DFT results

TiCoAgCu in P4mm, under 4 GPa pressure by r2SCAN+rVV10 → calculated VBM–CBM gap 0.00 eV
Rb2AcBiS4 in P2/m by r2SCAN meta-GGA (remark: doubtful) → electron band mass 0.42 m_0
zinc-blende HgTe, -4.5% (001) biaxial strain, out-of-plane dimension fixed by MN12-SX → calculated VBM–CBM gap 0.00 eV; vs experiment: unstrained HgTe (zincblende, F-43m): band gap = 0.0 eV (298 K, zero-gap, direct)
Fe3CoNi2 in P4/mmm by r2SCAN meta-GGA → B_0 199 GPa
K2CdSiS3Te in Cm by PET-MAD-S 1.6 (machine-learned potential) (remark: without LO-TO splitting) → top zone-centre optical mode 514 1/cm
NbAl7 in Fm-3m by DFT (PBEsol) (remark: doubtful: two programs disagree under PBEsol) → ρ(300 K) 43.5 μΩ-cm
Mg3Sc3Zn2Al in P-62m, lattice parameters set to Mg3Y3Zn2Al values by DFT (PBEsol) → basal-plane resistivity due to electron-phonon scattering at 300 K 111.4 μΩ-cm, phonon-limited resistivity along the c axis at 300 K 28.89 μΩ-cm, λ_e-ph 0.401, electronic mean free path at T = 300 K 3.827 nm
SrHN in I4mm by optB88-vdW → lowest optical phonon frequency at Γ (imaginary shown as negative) 218.6 1/cm